Task: estimate the r2SCAN meta-GGA result for PtRh₃W in #2.
Answer: NN Rh–Rh separation 2.65 Å, NN W–Rh separation 2.67 Å and NN W–Pt separation 2.68 Å

Task: estimate the r²SCAN+rVV10 result for C₁₃H₂₀N₂O in #2.
Answer: NN H–N separation 1.03 Å, NN C–H separation 1.08 Å, NN C–O separation 1.24 Å, NN C–N separation 1.35 Å and NN C–C separation 1.38 Å

Task: estimate the r²SCAN+U result for Tl2CdMoF6 in Fm-3m.
Answer: NN Mo–F separation 2.08 Å, NN Cd–F separation 2.35 Å and NN Tl–F separation 3.13 Å

Task: estimate the r2SCAN meta-GGA result for Ir₉Zr₂Mg in #123.
Answer: NN Ir–Ir separation 2.73 Å, NN Mg–Ir separation 2.73 Å and NN Zr–Ir separation 2.78 Å